Relaxed structures from a DFT study of these cases:
- dicarbonyl(cyclopentadienyl)(ethyl)ruthenium adsorbed on a full inhibitor layer of butanethiol (bound by BuSH → C4H9S* + ½ H2; 5.6 per nm²) on bare TiN(100)
- the reaction [C4H9S]* + RuCpEt(CO)2 → [C4H9S]Ru(C5H5)Et(CO)* + CO (RuCpEt(CO)2 = dicarbonyl(cyclopentadienyl)(ethyl)ruthenium) at a full inhibitor layer of butanethiol (bound by BuSH → C4H9S* + ½ H2; 5.6 per nm²) on bare TiN(100)
- the reaction RuCpEt(CO)2 → Ru(C5H5)Et(CO)* + CO* (RuCpEt(CO)2 = dicarbonyl(cyclopentadienyl)(ethyl)ruthenium) at a full inhibitor layer of butanethiol (bound by BuSH → C4H9S* + ½ H2; 5.6 per nm²) on bare TiN(100)
- the reaction RuCpEt(CO)2 → Ru(C5H5)(CO)2* + Et* (RuCpEt(CO)2 = dicarbonyl(cyclopentadienyl)(ethyl)ruthenium) at a full inhibitor layer of butanethiol (bound by BuSH → C4H9S* + ½ H2; 5.6 per nm²) on bare TiN(100)
- dicarbonyl(cyclopentadienyl)(ethyl)ruthenium adsorbed on a full inhibitor layer of butanethiol (bound by BuSH → C4H9S* + ½ H2; 5.6 per nm²), less one molecule per cell, on bare TiN(100)
- the reaction RuCpEt(CO)2 → Ru(C5H5)Et(CO)* + CO* (RuCpEt(CO)2 = dicarbonyl(cyclopentadienyl)(ethyl)ruthenium) at a full inhibitor layer of butanethiol (bound by BuSH → C4H9S* + ½ H2; 5.6 per nm²), less one molecule per cell, on bare TiN(100)
- the reaction [C4H9S]* + RuCpEt(CO)2 → [C4H9S]Ru(C5H5)Et(CO)* + CO (RuCpEt(CO)2 = dicarbonyl(cyclopentadienyl)(ethyl)ruthenium) at a full inhibitor layer of butanethiol (bound by BuSH → C4H9S* + ½ H2; 5.6 per nm²), less one molecule per cell, on bare TiN(100)
- the reaction RuCpEt(CO)2 → Ru(C5H5)(CO)2* + Et* (RuCpEt(CO)2 = dicarbonyl(cyclopentadienyl)(ethyl)ruthenium) at a full inhibitor layer of butanethiol (bound by BuSH → C4H9S* + ½ H2; 5.6 per nm²), less one molecule per cell, on bare TiN(100)

They can include metastable forms and reference structures, such as a clean host or a free molecule. Learned potentials proposed many of the starting structures, and made any amorphous part.

A slab (C45H91N80O2RuS9Ti80), relaxed in r2SCAN+rVV10 with the first 80 atoms held:
308
Lattice="13.3585 0 0 0 13.3585 0 0 0 32.5" pbc="T T F"
N 0 0 6
N 6.679 0 6
Ti 4.676 0.668 6
Ti 11.355 0.668 6
N 2.672 1.336 6
N 9.351 1.336 6
Ti 0.668 2.004 6
Ti 7.347 2.004 6
N 5.343 2.672 6
N 12.023 2.672 6
Ti 3.34 3.34 6
Ti 10.019 3.34 6
N 1.336 4.008 6
N 8.015 4.008 6
Ti 6.011 4.676 6
Ti 12.691 4.676 6
N 4.008 5.343 6
N 10.687 5.343 6
Ti 2.004 6.011 6
Ti 8.683 6.011 6
N 0 6.679 6
N 6.679 6.679 6
Ti 4.676 7.347 6
Ti 11.355 7.347 6
N 2.672 8.015 6
N 9.351 8.015 6
Ti 0.668 8.683 6
Ti 7.347 8.683 6
N 5.343 9.351 6
N 12.023 9.351 6
Ti 3.34 10.019 6
Ti 10.019 10.019 6
N 1.336 10.687 6
N 8.015 10.687 6
Ti 6.011 11.355 6
Ti 12.691 11.355 6
N 4.008 12.023 6
N 10.687 12.023 6
Ti 2.004 12.691 6
Ti 8.683 12.691 6
Ti 0 0 8.112
Ti 6.679 0 8.112
N 4.676 0.668 8.112
N 11.355 0.668 8.112
Ti 2.672 1.336 8.112
Ti 9.351 1.336 8.112
N 0.668 2.004 8.112
N 7.347 2.004 8.112
Ti 5.343 2.672 8.112
Ti 12.023 2.672 8.112
N 3.34 3.34 8.112
N 10.019 3.34 8.112
Ti 1.336 4.008 8.112
Ti 8.015 4.008 8.112
N 6.011 4.676 8.112
N 12.691 4.676 8.112
Ti 4.008 5.343 8.112
Ti 10.687 5.343 8.112
N 2.004 6.011 8.112
N 8.683 6.011 8.112
Ti 0 6.679 8.112
Ti 6.679 6.679 8.112
N 4.676 7.347 8.112
N 11.355 7.347 8.112
Ti 2.672 8.015 8.112
Ti 9.351 8.015 8.112
N 0.668 8.683 8.112
N 7.347 8.683 8.112
Ti 5.343 9.351 8.112
Ti 12.023 9.351 8.112
N 3.34 10.019 8.112
N 10.019 10.019 8.112
Ti 1.336 10.687 8.112
Ti 8.015 10.687 8.112
N 6.011 11.355 8.112
N 12.691 11.355 8.112
Ti 4.008 12.023 8.112
Ti 10.687 12.023 8.112
N 2.004 12.691 8.112
N 8.683 12.691 8.112
Ti 4.695 0.655 10.212
Ti 11.373 0.672 10.219
N 2.678 1.336 10.232
Ti 0.653 1.996 10.206
Ti 7.363 2.023 10.242
Ti 10.022 3.321 10.246
Ti 5.997 4.662 10.244
Ti 12.7 4.685 10.222
N 10.681 5.346 10.24
Ti 1.982 6.005 10.238
Ti 8.663 6.025 10.211
Ti 4.682 7.335 10.241
Ti 11.337 7.373 10.22
Ti 0.678 8.69 10.223
Ti 7.329 8.678 10.237
Ti 3.332 10 10.231
Ti 10.024 10.034 10.221
Ti 12.676 11.345 10.23
Ti 6.028 11.357 10.222
Ti 2.018 12.666 10.202
Ti 8.675 12.7 10.245
N 6.686 0.012 10.268
N 9.361 1.332 10.279
N 5.342 2.666 10.273
N 12.026 2.68 10.261
Ti 3.339 3.361 10.254
N 1.329 4.001 10.273
N 8.016 4.015 10.277
N 3.994 5.346 10.281
N 6.671 6.669 10.274
N 13.343 6.692 10.265
N 2.673 7.999 10.273
N 9.337 8.032 10.262
N 5.336 9.352 10.27
N 12.024 9.351 10.264
N 1.331 10.685 10.264
N 8.019 10.684 10.269
N 4.019 12.004 10.257
N 10.683 12.037 10.269
N 0.011 13.341 10.26
N 4.623 0.62 12.245
Ti 2.692 1.333 12.211
N 0.715 1.932 12.233
Ti 10.677 5.347 12.222
N 8.724 6.055 12.244
N 2.079 12.698 12.222
N 11.445 0.694 12.251
N 7.42 2.039 12.298
N 5.941 4.641 12.311
N 12.65 4.744 12.287
N 1.905 5.98 12.291
N 11.275 7.341 12.276
N 4.725 7.371 12.279
N 0.717 8.71 12.263
N 7.277 8.653 12.296
N 3.274 9.98 12.293
N 10.075 10.059 12.254
N 12.631 11.33 12.298
N 6.072 11.386 12.255
N 8.62 12.668 12.299
Ti 6.668 0.041 12.369
Ti 9.391 1.336 12.39
Ti 5.345 2.667 12.384
Ti 12.065 2.666 12.371
N 3.324 3.328 12.442
N 10.037 3.346 12.421
Ti 1.278 3.999 12.366
Ti 8.022 4.025 12.393
Ti 3.97 5.336 12.399
Ti 6.692 6.645 12.381
Ti 13.323 6.724 12.363
Ti 2.684 7.983 12.373
Ti 9.327 8.06 12.368
Ti 12.03 9.341 12.374
Ti 5.337 9.367 12.38
Ti 1.332 10.707 12.372
Ti 8.025 10.681 12.374
Ti 4.032 11.978 12.356
Ti 10.682 12.057 12.379
Ti 0.035 13.316 12.366
S 10.279 0.125 14.507
S 6.055 1.47 14.527
S -0.001 2.998 14.512
S 3.55 6.703 14.529
S 12.904 8.178 14.538
S 8.93 9.491 14.514
S 4.934 10.783 14.517
S 0.979 12.176 14.492
S 7.666 5.415 14.553
H 3.894 0.417 14.721
H 12.104 4.999 14.911
H 1.322 5.949 15.076
H 8.068 12.705 15.098
H 10.415 3.278 15.216
H 5.521 4.545 15.214
H 10.698 7.454 15.247
H 6.758 8.682 15.196
H 2.759 9.949 15.166
H 12.154 11.456 15.224
C 4.582 0.907 15.425
H 3.519 2.781 15.457
C 12.363 4.127 15.524
C 2.258 6.046 15.636
C 6.455 4.753 15.746
C 11.662 7.607 15.746
C 7.718 8.836 15.702
C 3.712 10.106 15.684
C 13.117 11.62 15.719
C 8.992 12.91 15.651
H 2.565 5.043 15.947
C 11.111 3.431 16.047
H 8.081 7.852 16.01
H 4.079 9.122 15.989
H 4.904 0.125 16.117
H 6.843 3.795 16.104
H 12.003 6.642 16.12
H 0.102 10.653 16.093
H 9.331 11.961 16.072
C 3.87 2.024 16.173
H 2.005 0.973 16.29
H 8.411 1.52 16.27
H 12.997 4.477 16.342
H 12.652 0.235 16.427
H 11.383 2.43 16.399
H 5.845 6.666 16.503
H 1.695 7.927 16.49
H 11.093 9.519 16.555
H 7.127 10.711 16.566
H 3.06 11.952 16.561
C 8.747 0.587 16.738
H 4.579 2.529 16.838
C 2.085 6.965 16.838
C 12.988 12.637 16.843
H 10.205 5.216 16.864
C 6.209 5.714 16.9
C 11.526 8.578 16.91
C 7.558 9.762 16.899
C 3.532 11.02 16.888
C 2.691 1.484 16.974
H 1.535 3.305 17.039
C 10.422 4.189 17.18
H 6.806 13.165 17.223
H 9.69 0.811 17.251
H 3.07 7.165 17.271
H 12.526 8.814 17.294
H 8.548 9.993 17.312
H 4.518 11.287 17.289
H 0.618 12.817 17.28
H 9.447 3.719 17.356
H 4.263 4.937 17.373
H 7.158 5.923 17.41
H 0.17 6.249 17.496
H 11.049 11.98 17.501
H 5.693 8.94 17.581
H 1.714 10.112 17.59
H 3.057 0.724 17.675
C 1.938 2.564 17.734
H 9.674 7.789 17.669
C 7.712 0.123 17.754
C 5.195 5.166 17.902
C 1.171 6.395 17.916
C 12.034 12.177 17.939
C 10.682 8.007 18.046
C 6.688 9.151 17.991
C 2.7 10.376 17.99
H 6.952 2.086 18.247
H 1.528 5.402 18.21
H 1.095 2.148 18.293
H 5.556 4.211 18.303
H 12.227 4.615 18.333
H 7.101 8.18 18.285
H 3.166 9.43 18.288
H 12.384 11.221 18.344
H 8.086 12.594 18.276
H 2.59 3.083 18.443
H 11.109 7.048 18.362
C 11.235 4.176 18.469
H 11.562 0.802 18.677
H 4.546 7.084 18.688
C 7.367 1.212 18.759
H 11.381 3.152 18.824
H 0.7 8.28 18.889
H 10.19 9.917 18.96
H 6.134 11.014 18.962
H 2.033 12.205 18.951
C 4.91 6.121 19.054
C 1.071 7.286 19.149
C 11.907 13.197 19.062
C 10.604 8.946 19.244
C 6.56 10.041 19.22
C 2.538 11.272 19.21
H 8.259 1.533 19.307
H 8.135 3.994 19.255
H 10.743 4.729 19.268
H 12.871 0.009 19.549
H 6.63 0.872 19.491
H 8.975 6.523 19.499
H 5.81 6.318 19.637
H 2.05 7.416 19.617
H 3.511 11.53 19.637
H 4.154 5.714 19.729
H 11.598 9.121 19.663
H 7.538 10.222 19.674
H 11.201 12.874 19.829
H 0.397 6.86 19.895
H 9.98 8.537 20.043
H 5.918 9.584 19.976
H 1.951 10.782 19.99
C 7.926 4.652 20.083
C 8.368 5.987 20.212
C 7.149 4.324 21.242
H 6.655 3.384 21.429
C 7.872 6.5 21.457
O 10.674 2.11 21.668
C 10.15 3.13 21.785
H 8.022 7.498 21.839
Ru 9.297 4.762 21.912
C 7.112 5.474 22.073
C 10.93 5.609 22.075
O 11.946 6.151 22.133
H 6.623 5.544 23.031
C 9.278 4.505 24.048
H 8.773 2.393 24.145
H 7.369 3.45 24.153
H 10.293 4.369 24.421
H 8.916 5.457 24.445
C 8.399 3.353 24.504
H 8.363 3.299 25.599

A slab (C45H91N80O2RuS9Ti80), relaxed in r2SCAN+rVV10 with the first 80 atoms held:
308
Lattice="13.3585 0 0 0 13.3585 0 0 0 32.5" pbc="T T F"
N 0 0 6
N 6.679 0 6
Ti 4.676 0.668 6
Ti 11.355 0.668 6
N 2.672 1.336 6
N 9.351 1.336 6
Ti 0.668 2.004 6
Ti 7.347 2.004 6
N 5.343 2.672 6
N 12.023 2.672 6
Ti 3.34 3.34 6
Ti 10.019 3.34 6
N 1.336 4.008 6
N 8.015 4.008 6
Ti 6.011 4.676 6
Ti 12.691 4.676 6
N 4.008 5.343 6
N 10.687 5.343 6
Ti 2.004 6.011 6
Ti 8.683 6.011 6
N 0 6.679 6
N 6.679 6.679 6
Ti 4.676 7.347 6
Ti 11.355 7.347 6
N 2.672 8.015 6
N 9.351 8.015 6
Ti 0.668 8.683 6
Ti 7.347 8.683 6
N 5.343 9.351 6
N 12.023 9.351 6
Ti 3.34 10.019 6
Ti 10.019 10.019 6
N 1.336 10.687 6
N 8.015 10.687 6
Ti 6.011 11.355 6
Ti 12.691 11.355 6
N 4.008 12.023 6
N 10.687 12.023 6
Ti 2.004 12.691 6
Ti 8.683 12.691 6
Ti 0 0 8.112
Ti 6.679 0 8.112
N 4.676 0.668 8.112
N 11.355 0.668 8.112
Ti 2.672 1.336 8.112
Ti 9.351 1.336 8.112
N 0.668 2.004 8.112
N 7.347 2.004 8.112
Ti 5.343 2.672 8.112
Ti 12.023 2.672 8.112
N 3.34 3.34 8.112
N 10.019 3.34 8.112
Ti 1.336 4.008 8.112
Ti 8.015 4.008 8.112
N 6.011 4.676 8.112
N 12.691 4.676 8.112
Ti 4.008 5.343 8.112
Ti 10.687 5.343 8.112
N 2.004 6.011 8.112
N 8.683 6.011 8.112
Ti 0 6.679 8.112
Ti 6.679 6.679 8.112
N 4.676 7.347 8.112
N 11.355 7.347 8.112
Ti 2.672 8.015 8.112
Ti 9.351 8.015 8.112
N 0.668 8.683 8.112
N 7.347 8.683 8.112
Ti 5.343 9.351 8.112
Ti 12.023 9.351 8.112
N 3.34 10.019 8.112
N 10.019 10.019 8.112
Ti 1.336 10.687 8.112
Ti 8.015 10.687 8.112
N 6.011 11.355 8.112
N 12.691 11.355 8.112
Ti 4.008 12.023 8.112
Ti 10.687 12.023 8.112
N 2.004 12.691 8.112
N 8.683 12.691 8.112
Ti 4.695 0.654 10.211
Ti 11.374 0.672 10.221
N 2.678 1.336 10.232
Ti 0.653 1.997 10.207
Ti 7.364 2.022 10.242
Ti 10.022 3.321 10.248
Ti 5.996 4.662 10.242
Ti 12.7 4.685 10.221
N 10.681 5.346 10.241
Ti 1.98 6.005 10.238
Ti 8.664 6.025 10.212
Ti 4.682 7.336 10.239
Ti 11.337 7.372 10.22
Ti 0.678 8.69 10.221
Ti 7.329 8.677 10.236
Ti 3.332 10.001 10.23
Ti 10.025 10.034 10.222
Ti 12.676 11.345 10.23
Ti 6.029 11.357 10.222
Ti 2.018 12.666 10.2
Ti 8.675 12.7 10.245
N 6.686 0.012 10.269
N 9.362 1.331 10.281
N 5.342 2.666 10.272
N 12.026 2.68 10.263
Ti 3.338 3.361 10.253
N 1.329 4.001 10.273
N 8.016 4.015 10.278
N 3.993 5.347 10.281
N 6.671 6.668 10.273
N 13.343 6.693 10.265
N 2.673 7.999 10.272
N 9.337 8.031 10.262
N 5.336 9.353 10.27
N 12.024 9.351 10.265
N 1.331 10.686 10.264
N 8.021 10.683 10.271
N 4.02 12.004 10.256
N 10.683 12.037 10.27
N 0.011 13.341 10.26
N 4.622 0.619 12.244
Ti 2.692 1.332 12.211
N 0.714 1.933 12.237
Ti 10.677 5.347 12.223
N 8.725 6.053 12.247
N 2.08 12.698 12.217
N 11.445 0.696 12.256
N 7.419 2.038 12.297
N 5.936 4.64 12.303
N 12.651 4.744 12.284
N 1.906 5.981 12.293
N 11.279 7.341 12.282
N 4.724 7.372 12.276
N 0.719 8.711 12.256
N 7.276 8.652 12.293
N 3.274 9.981 12.293
N 10.075 10.058 12.258
N 12.632 11.33 12.3
N 6.073 11.385 12.253
N 8.621 12.667 12.297
Ti 6.667 0.04 12.368
Ti 9.39 1.335 12.393
Ti 5.344 2.666 12.382
Ti 12.066 2.668 12.373
N 3.324 3.328 12.441
N 10.037 3.347 12.427
Ti 1.28 3.999 12.369
Ti 8.02 4.025 12.392
Ti 3.968 5.338 12.398
Ti 6.691 6.646 12.38
Ti 13.324 6.724 12.363
Ti 2.683 7.985 12.374
Ti 9.33 8.054 12.37
Ti 12.03 9.342 12.377
Ti 5.335 9.367 12.38
Ti 1.332 10.709 12.371
Ti 8.027 10.676 12.374
Ti 4.033 11.978 12.356
Ti 10.685 12.058 12.382
Ti 0.036 13.319 12.366
S 10.265 0.1 14.516
S 6.049 1.473 14.521
S 0.012 3.028 14.519
S 7.619 5.411 14.545
S 3.559 6.721 14.53
S 12.94 8.198 14.538
S 8.927 9.448 14.514
S 4.937 10.789 14.514
S 0.99 12.196 14.487
H 3.894 0.41 14.725
H 12.114 5.038 14.857
H 8.08 12.57 15.025
H 1.346 5.97 15.132
H 5.425 4.637 15.165
H 6.76 8.603 15.174
H 2.765 9.955 15.173
H 12.17 11.491 15.241
H 10.758 7.463 15.292
C 4.574 0.92 15.422
H 3.486 2.781 15.415
H 10.542 3.154 15.376
C 12.415 4.208 15.509
C 8.975 12.807 15.613
C 6.369 4.765 15.704
C 2.296 6.058 15.669
C 7.712 8.775 15.69
C 3.718 10.12 15.688
C 13.132 11.671 15.73
C 11.723 7.647 15.778
H 6.697 3.772 16.017
H 2.612 5.052 15.96
H 8.088 7.798 16.004
H 4.088 9.141 16.001
H 9.345 11.863 16.02
H 4.899 0.156 16.133
C 3.851 2.046 16.145
H 0.122 10.717 16.133
H 8.279 1.364 16.243
C 11.205 3.551 16.154
H 12.085 6.7 16.179
H 1.993 0.99 16.288
H 13.078 4.621 16.274
H 12.688 0.313 16.373
H 10.048 5.343 16.454
H 11.147 9.582 16.518
H 7.064 10.633 16.542
H 3.056 11.971 16.55
H 5.782 6.644 16.558
H 1.758 7.931 16.557
C 8.64 0.443 16.709
H 11.539 2.684 16.737
H 4.554 2.574 16.796
C 13.005 12.724 16.822
C 6.181 5.684 16.901
C 2.158 6.966 16.885
C 11.579 8.655 16.909
C 7.526 9.702 16.883
C 3.537 11.045 16.883
C 2.684 1.505 16.963
H 1.528 3.326 17.046
H 8.593 3.379 16.99
C 10.429 4.507 17.051
H 6.742 12.871 17.071
H 9.547 0.702 17.266
H 3.157 7.163 17.291
H 12.576 8.906 17.292
H 8.509 9.968 17.289
H 4.522 11.323 17.277
H 0.632 12.9 17.265
H 7.156 5.892 17.357
H 4.274 4.885 17.489
H 11.049 12.118 17.477
H 0.269 6.218 17.614
H 5.693 8.823 17.587
H 1.73 10.126 17.602
H 3.063 0.748 17.661
C 1.937 2.582 17.732
C 9.266 3.808 17.734
H 9.733 7.858 17.677
C 7.576 13.267 17.661
H 11.107 4.934 17.8
C 5.248 5.084 17.949
C 12.032 12.315 17.92
C 1.281 6.393 17.996
C 6.682 9.076 17.987
C 2.715 10.406 17.995
H 6.631 1.811 18.072
C 10.726 8.13 18.059
H 7.981 12.417 18.221
H 1.1 2.162 18.296
H 5.64 4.109 18.265
H 1.668 5.413 18.296
H 7.132 8.125 18.294
H 3.192 9.468 18.302
H 9.615 2.988 18.367
H 2.595 3.096 18.439
H 8.679 4.49 18.351
H 11.171 7.206 18.448
H 12.362 11.37 18.363
C 7.059 0.969 18.623
H 11.587 0.974 18.584
H 10.162 10.081 18.828
H 4.686 6.959 18.893
H 0.786 8.282 18.95
H 6.046 10.923 18.938
H 2.033 12.239 18.937
C 11.909 0.017 19.006
H 7.866 1.362 19.248
C 5.068 5.974 19.172
C 1.208 7.308 19.212
C 10.596 9.145 19.187
C 6.527 9.978 19.203
C 2.546 11.313 19.206
H 6.286 0.572 19.285
H 12.87 0.183 19.5
H 9.051 6.412 19.558
H 2.203 7.484 19.629
H 11.574 9.376 19.616
H 7.501 10.221 19.637
H 3.517 11.585 19.629
H 6.017 6.127 19.691
H 11.187 13.087 19.773
H 4.365 5.535 19.884
H 10.885 4.244 19.992
H 0.588 6.882 20.002
H 9.97 8.769 19.997
H 5.921 9.501 19.978
H 1.965 10.826 19.992
H 12.244 5.28 20.401
C 8.594 6.226 20.517
H 12.383 3.532 20.584
H 8.619 4.002 20.674
C 11.699 4.382 20.705
C 8.345 4.955 21.099
H 8.107 8.287 21.261
C 8.089 7.22 21.419
O 12.143 7.93 22.019
C 11.198 4.478 22.136
C 11.242 7.231 22.184
H 10.653 3.574 22.419
C 7.721 5.149 22.356
Ru 9.808 6.097 22.448
C 7.556 6.56 22.547
H 12.04 4.57 22.822
H 7.403 4.373 23.034
H 7.106 7.033 23.405
C 10.215 5.999 24.25
O 10.441 5.946 25.377

A slab (C45H91N80O2RuS9Ti80), relaxed in r2SCAN+rVV10 with the first 80 atoms held:
308
Lattice="13.3585 0 0 0 13.3585 0 0 0 32.5" pbc="T T F"
N 0 0 6
N 6.679 0 6
Ti 4.676 0.668 6
Ti 11.355 0.668 6
N 2.672 1.336 6
N 9.351 1.336 6
Ti 0.668 2.004 6
Ti 7.347 2.004 6
N 5.343 2.672 6
N 12.023 2.672 6
Ti 3.34 3.34 6
Ti 10.019 3.34 6
N 1.336 4.008 6
N 8.015 4.008 6
Ti 6.011 4.676 6
Ti 12.691 4.676 6
N 4.008 5.343 6
N 10.687 5.343 6
Ti 2.004 6.011 6
Ti 8.683 6.011 6
N 0 6.679 6
N 6.679 6.679 6
Ti 4.676 7.347 6
Ti 11.355 7.347 6
N 2.672 8.015 6
N 9.351 8.015 6
Ti 0.668 8.683 6
Ti 7.347 8.683 6
N 5.343 9.351 6
N 12.023 9.351 6
Ti 3.34 10.019 6
Ti 10.019 10.019 6
N 1.336 10.687 6
N 8.015 10.687 6
Ti 6.011 11.355 6
Ti 12.691 11.355 6
N 4.008 12.023 6
N 10.687 12.023 6
Ti 2.004 12.691 6
Ti 8.683 12.691 6
Ti 0 0 8.112
Ti 6.679 0 8.112
N 4.676 0.668 8.112
N 11.355 0.668 8.112
Ti 2.672 1.336 8.112
Ti 9.351 1.336 8.112
N 0.668 2.004 8.112
N 7.347 2.004 8.112
Ti 5.343 2.672 8.112
Ti 12.023 2.672 8.112
N 3.34 3.34 8.112
N 10.019 3.34 8.112
Ti 1.336 4.008 8.112
Ti 8.015 4.008 8.112
N 6.011 4.676 8.112
N 12.691 4.676 8.112
Ti 4.008 5.343 8.112
Ti 10.687 5.343 8.112
N 2.004 6.011 8.112
N 8.683 6.011 8.112
Ti 0 6.679 8.112
Ti 6.679 6.679 8.112
N 4.676 7.347 8.112
N 11.355 7.347 8.112
Ti 2.672 8.015 8.112
Ti 9.351 8.015 8.112
N 0.668 8.683 8.112
N 7.347 8.683 8.112
Ti 5.343 9.351 8.112
Ti 12.023 9.351 8.112
N 3.34 10.019 8.112
N 10.019 10.019 8.112
Ti 1.336 10.687 8.112
Ti 8.015 10.687 8.112
N 6.011 11.355 8.112
N 12.691 11.355 8.112
Ti 4.008 12.023 8.112
Ti 10.687 12.023 8.112
N 2.004 12.691 8.112
N 8.683 12.691 8.112
Ti 4.692 0.653 10.219
Ti 11.38 0.678 10.238
N 2.668 1.333 10.248
Ti 7.366 2.012 10.22
N 1.339 4.006 10.212
Ti 6.01 4.655 10.23
Ti 12.716 4.662 10.246
N 10.685 5.337 10.242
Ti 1.981 6.015 10.231
Ti 8.665 6.022 10.205
Ti 4.665 7.354 10.232
Ti 11.342 7.359 10.211
Ti 0.697 8.693 10.228
Ti 7.319 8.675 10.234
Ti 3.331 10.009 10.229
Ti 10.023 10.031 10.213
Ti 6.02 11.357 10.216
Ti 12.676 11.35 10.231
Ti 2.014 12.676 10.217
Ti 8.676 12.695 10.242
N 6.685 0.006 10.264
N 9.367 1.327 10.285
Ti 0.641 2.019 10.265
N 5.341 2.66 10.271
N 12.024 2.677 10.285
Ti 3.325 3.342 10.254
Ti 10.033 3.313 10.258
N 8.022 4.012 10.269
N 4 5.342 10.255
N 6.665 6.669 10.263
N 13.346 6.689 10.259
N 2.673 8.012 10.258
N 9.334 8.028 10.252
N 12.027 9.346 10.26
N 5.331 9.354 10.279
N 1.33 10.692 10.262
N 8.017 10.679 10.266
N 4.013 12.012 10.265
N 10.683 12.035 10.264
N 0.011 13.353 10.28
Ti 2.677 1.338 12.236
N 7.413 2.038 12.234
Ti 10.686 5.342 12.23
N 8.724 6.045 12.239
N 11.257 7.324 12.232
N 6.074 11.383 12.224
N 4.634 0.632 12.297
N 11.425 0.691 12.262
Ti 1.325 4.012 12.308
N 5.945 4.63 12.276
N 12.669 4.72 12.321
Ti 3.998 5.333 12.264
N 1.98 6.033 12.278
Ti 13.34 6.718 12.346
N 4.695 7.336 12.315
N 7.259 8.644 12.283
N 0.721 8.716 12.278
N 3.288 10.003 12.29
N 10.072 10.049 12.25
N 12.62 11.32 12.279
N 2.065 12.706 12.259
N 8.62 12.66 12.3
Ti 6.683 0.031 12.391
Ti 9.387 1.307 12.387
N 0.684 1.984 12.416
Ti 5.348 2.639 12.364
N 3.359 3.323 12.402
N 10.016 3.343 12.408
Ti 8.003 4.033 12.373
Ti 6.681 6.655 12.369
Ti 9.321 8.038 12.351
Ti 12.016 9.329 12.353
Ti 5.317 9.371 12.391
Ti 1.335 10.698 12.374
Ti 8.024 10.669 12.366
Ti 4.039 12.012 12.38
Ti 10.682 12.029 12.391
Ti 0.025 13.336 12.379
Ti 12.042 2.695 12.503
Ti 2.684 8.002 12.482
C 1.241 4.635 14.341
S 12.77 8.008 14.443
S 6.462 1.458 14.533
S 7.538 5.474 14.495
S 8.905 9.401 14.479
S 5.051 11 14.516
S 0.913 11.95 14.523
S 10.344 13.28 14.533
S 3.392 7.489 14.775
H 2.521 2.372 14.949
H 9.685 3.165 14.892
H 10.542 7.186 14.949
S 12.072 3.083 15.09
H 5.261 4.926 15.124
H 6.691 8.669 15.134
H 12.097 11.14 15.189
H 8.201 12.403 15.241
O 1.175 5.24 15.297
C 11.501 7.219 15.48
H 2.936 10.443 15.471
H 4.487 0.583 15.626
C 6.232 4.901 15.632
C 7.663 8.743 15.634
C 10.36 3.045 15.742
H 11.825 6.189 15.658
C 13.076 11.199 15.678
C 9.182 12.523 15.715
H 0.055 10.175 15.849
C 5.522 0.76 15.929
H 6.457 3.859 15.86
H 1.269 7.326 15.915
H 7.977 7.728 15.881
C 3.951 10.495 15.868
H 9.563 11.521 15.922
C 2.298 2.246 16.001
H 1.57 0.153 16.098
H 10.229 2.036 16.12
C 2.215 7.803 16.141
H 4.261 9.483 16.13
H 5.967 13.142 16.128
H 2.014 8.875 16.168
H 9.827 5.033 16.378
H 11.038 9.017 16.534
C 1.786 1.073 16.611
H 7.155 10.582 16.61
H 5.717 6.711 16.66
H 8.567 0.921 16.772
C 10.068 4.066 16.828
H 2.84 4.235 16.81
C 11.378 8.006 16.779
H 12.587 12.959 16.829
C 6.215 5.765 16.889
C 7.581 9.611 16.88
H 3.564 12.37 16.856
H 5.043 2.575 16.967
Ru 0.201 2.74 17.02
C 2.476 3.237 16.984
C 12.985 11.953 16.997
C 9.097 13.348 16.99
C 3.991 11.393 17.093
C 5.6 1.656 17.158
H 7.994 3.615 17.186
H 12.624 5.253 17.193
H 7.248 6.011 17.156
H 12.378 8.11 17.216
H 8.596 9.804 17.242
H 10.108 0.266 17.306
H 6.643 1.949 17.321
H 10.958 4.208 17.437
H 9.447 7.276 17.389
H 5.029 11.565 17.395
H 0.635 12.074 17.409
H 2.911 6.255 17.456
C 2.721 7.333 17.49
H 5.757 8.764 17.642
C 8.935 3.609 17.742
H 3.685 7.799 17.721
H 11.111 11.123 17.655
H 4.532 4.811 17.841
H 0.912 5.15 17.766
C 10.451 7.385 17.814
C 13.285 4.697 17.859
H 2.196 10.569 17.92
H 7.393 12.363 17.855
C 1.596 1.363 17.991
C 12.182 2.176 18.04
H 9.119 2.573 18.029
H 10.793 6.375 18.047
C 6.773 8.966 17.999
C 12.141 11.201 18.02
C 5.561 5.088 18.086
H 12.512 10.175 18.098
C 8.413 12.63 18.145
H 4.037 0.672 18.249
C 2.022 2.707 18.233
H 7.209 7.991 18.23
C 3.224 10.758 18.248
H 6.081 4.149 18.283
H 0.758 7.162 18.329
H 8.928 11.683 18.337
C 5.064 0.996 18.424
H 3.659 9.776 18.462
H 5.641 0.09 18.631
C 1.708 7.635 18.592
H 1.511 8.711 18.624
H 1.214 0.682 18.736
O 11.383 1.799 18.798
H 8.624 5.49 18.8
H 10.036 9.216 18.914
C 8.807 4.436 19.013
C 10.388 8.198 19.1
H 6.253 10.769 19.103
H 2.051 3.208 19.187
H 5.04 6.879 19.201
H 7.883 1.052 19.264
C 12.822 4.793 19.3
C 5.57 5.938 19.349
C 6.711 9.793 19.276
C 8.39 0.098 19.422
H 11.821 4.385 19.449
C 12.159 11.848 19.397
H 2.726 12.546 19.38
H 11.775 12.868 19.364
H 4.481 2.793 19.489
C 3.205 11.578 19.53
C 5.1 1.908 19.642
H 7.988 4.076 19.64
H 9.722 4.374 19.606
H 12.798 5.835 19.644
H 11.377 8.273 19.561
H 6.589 6.178 19.657
H 7.711 9.967 19.682
H 9.403 0.321 19.762
H 9.716 7.738 19.828
H 13.18 11.887 19.79
H 6.115 2.25 19.859
H 4.217 11.768 19.895
H 0.127 4.248 19.978
H 2.364 6.081 19.954
C 2.156 7.155 19.964
H 6.124 9.282 20.044
H 11.554 11.282 20.108
H 5.089 5.413 20.178
H 7.867 12.932 20.225
H 3.07 7.663 20.282
H 2.66 11.053 20.319
H 4.73 1.389 20.53
H 1.391 7.338 20.721
